First-principles data

Crystal & Symmetry & Theory & Lowest optical phonon at the zone centre (negative if imaginary) [cm⁻¹] \\
\hline
CoNi4 & I4/m & GGA-PBEsol & 212.8 \\
In₂Ga₃P₄As & Imm2, no. 44 & GGA-PBEsol & 55.05 \\
Ti₃NbRu₄ & P4/mmm, no. 123 & GGA-PBEsol & 81.93 \\
LaScTiIr₂ & I-4m2, no. 119 & GGA-PBEsol & 72.63 \\
Rb₂RuI₆ & Fm-3m, no. 225 & GGA-PBEsol & 14.10 \\
InGaBi₂ & C2/m, no. 12 & SevenNet-0 (machine-learned potential) & 19.99 \\
MoCo₃Al₂ & P4/mmm, no. 123 & GGA-PBEsol & 143.4 \\
Fe₂PdNi₂ & P4/mbm, no. 127 & MACE-MPA-0 (machine-learned potential) & 62.75 \\